First-principles data

Q: What does r2SCAN+rVV10 give for HBr on the fully Ge–H terminated Ge(111) surface (adsorbed as the whole molecule, 0.80 per square nanometre)?
A: The total Bader charge summed over the adsorbate atoms, net of nuclear charge is -0.03 e and the ΔE_vac on adsorption is 0.24 eV.

Task: estimate the HSE06 on r2SCAN geometries result for an O atom (bonded to 3 In and 1 Zn; 2.91 Å from the defect) at an O vacancy holding one H (charge -1; as H on metal; the missing O was bonded to 3 In; nearest metals In at 1.7 Å, In at 2.0 Å, In at 2.3 Å, In at 2.9 Å and Zn at 3.4 Å) in amorphous indium zinc oxide with an atomic In:Zn ratio of 5:1 (remark: such values missed their lab check; a learned potential made the glass; the structure isn't a minimum in HSE06; it may ionize in a larger cell; metals trap two of the electrons, and in HSE06 such forms are almost never as stable as charge +1).
Answer: ¹⁷O quadrupolar coupling constant C_Q 3.01 MHz

Q: What does r2SCAN+rVV10 give for the reaction AlEt3 → AlEt2* + Et* (dissociative adsorption) on bare Si(100)-p(2×2) with buckled dimers (1.18 nm² supercell) (remark: this method missed its lab check on barriers; no saddle was found; the barrier from the intact adsorbed state is unknown)?
A: The Ea from the initial state of the path is 0.00 eV.

Q: What does LAK ΔSCF on r2SCAN geometries give for an O atom (bonded to 2 Hf at 2.10 to 2.29 Å and 3 Ti at 2.14 to 2.40 Å; 3.3 Å from the defect's centre; 1.5 Å outside the electrode's outer plane that the polarization points towards) at F on O's site (3.8 Å into the orthorhombic Hf0.5Zr0.5O2 from the electrode's outer plane that the polarization points towards) in a stack of TiN(111)/orthorhombic Hf0.5Zr0.5O2/TiN(111) stack with 5.6 additional O atoms per nm² (remark: atoms' shifts narrowly missed their lab check; one small model of the interface; the oxide has a head-to-head domain wall; the shift's zero is unsure by a few tenths of an eV)?
A: The ΔEB(O 1s) relative to the mean defect-free o-Hf0.5Zr0.5O2 line at 3–5.5 Å from the metal is 0.26 eV.